First-principles data

Crystal	System	Theory	Remark	Quadrupole coupling C_Q of ⁷¹Ga [MHz]	Field-gradient asymmetry η
amorphous InGaZnO4 with a low mass density of 4.75 g cm⁻³	Ga atom (with a share of the trapped electrons; neighbours O at 1.89, 1.93 and 1.94 Å; nearest metal Zn at 2.82 Å; 1.9 Å from the defect) at an O vacancy (charge 0; the missing O was bonded to 2 In, 1 Ga and 1 Zn; nearest metals Zn at 1.8 Å, Ga at 1.9 Å, In at 2.6 Å, In at 2.6 Å and Ga at 3.3 Å)	LAK on r²SCAN geometries	such values missed their lab check; a learned potential made the glass; the sign means little, as η is near 1	-13.4	0.96